Computed values

Compound	Symmetry	Functional	Result
hexagonal GaAuSc₄C₂	No. 187	r2SCAN meta-GGA	V_zz(Au) 21.6 ×10²¹ V/m²; asymmetry parameter η of the Au EFG tensor 0.00; absolute value of the nuclear quadrupole coupling constant of gold 285 MHz; highest nuclear quadrupole resonance frequency of gold 143 MHz
tetragonal AuFeSc₂C	No. 123	r2SCAN meta-GGA	V_zz(Au) 4.75 ×10²¹ V/m²; asymmetry parameter η of the Au EFG tensor 0.00; absolute value of the nuclear quadrupole coupling constant of gold 62.8 MHz; highest nuclear quadrupole resonance frequency of gold 31.4 MHz
tetragonal Cu₃IrY₂Ge₄	No. 115	r2SCAN meta-GGA	V_zz(Ir) -17.4 ×10²¹ V/m²; asymmetry parameter η of the Ir EFG tensor 0.00; absolute value of the nuclear quadrupole coupling constant of iridium 344 MHz; highest nuclear quadrupole resonance frequency of iridium 172 MHz
trigonal IrAgSrF₆	No. 163	r2SCAN meta-GGA	V_zz(Ir) -6.85 ×10²¹ V/m²; asymmetry parameter η of the Ir EFG tensor 0.00; absolute value of the nuclear quadrupole coupling constant of iridium 135 MHz; highest nuclear quadrupole resonance frequency of iridium 67.5 MHz
La2PtCu3	Fmmm	r2SCAN meta-GGA	V_zz(Pt) 24.9 ×10²¹ V/m²; asymmetry parameter η of the Pt EFG tensor 0.24
tetragonal Sn₂AuPtLa	No. 129	r2SCAN meta-GGA	V_zz(Au) -14.9 ×10²¹ V/m²; asymmetry parameter η of the Au EFG tensor 0.00; absolute value of the nuclear quadrupole coupling constant of gold 197 MHz; highest nuclear quadrupole resonance frequency of gold 98.7 MHz
tetragonal IrRuBa₂Si₂	No. 115	r2SCAN+rVV10	V_zz(Ir) 24.0 ×10²¹ V/m²; asymmetry parameter η of the Ir EFG tensor 0.00; absolute value of the nuclear quadrupole coupling constant of iridium 473 MHz; highest nuclear quadrupole resonance frequency of iridium 237 MHz
SrPt6B4	P-3m1	r2SCAN meta-GGA	V_zz(Pt) 26.9 ×10²¹ V/m²; asymmetry parameter η of the Pt EFG tensor 0.21
monoclinic AuPd₂Sr₈	No. 12	r2SCAN meta-GGA	V_zz(Au) -8.51 ×10²¹ V/m²; asymmetry parameter η of the Au EFG tensor 0.67
hexagonal GaAuPt₃Ba	No. 187	r2SCAN meta-GGA	V_zz(Pt) -18.8 ×10²¹ V/m²; asymmetry parameter η of the Pt EFG tensor 0.45
monoclinic PtPd₆Mo₂	No. 12	r2SCAN meta-GGA	V_zz(Pt) -13.4 ×10²¹ V/m²; asymmetry parameter η of the Pt EFG tensor 0.37
hexagonal Pd₂IrMg₃Y₃	No. 189	r2SCAN meta-GGA	V_zz(Ir) 7.43 ×10²¹ V/m²; asymmetry parameter η of the Ir EFG tensor 0.00; absolute value of the nuclear quadrupole coupling constant of iridium 147 MHz; highest nuclear quadrupole resonance frequency of iridium 73.3 MHz
tetragonal ordered Hf₀.₅Zr₀.₅PtCuIn	No. 115	r2SCAN meta-GGA	V_zz(Pt) 0.61 ×10²¹ V/m²; asymmetry parameter η of the Pt EFG tensor 0.62
Mn2Au	I4/mmm	r2SCAN meta-GGA	V_zz(Au) -22.1 ×10²¹ V/m²; asymmetry parameter η of the Au EFG tensor 0.00
Hf7AuC5	Cmcm	r2SCAN meta-GGA	V_zz(Au) 33.4 ×10²¹ V/m²; asymmetry parameter η of the Au EFG tensor 0.64; absolute value of the nuclear quadrupole coupling constant of gold 442 MHz; highest nuclear quadrupole resonance frequency of gold 236 MHz
MnRhPt2	Cmmm	r2SCAN meta-GGA	V_zz(Pt) 5.02 ×10²¹ V/m²; asymmetry parameter η of the Pt EFG tensor 0.33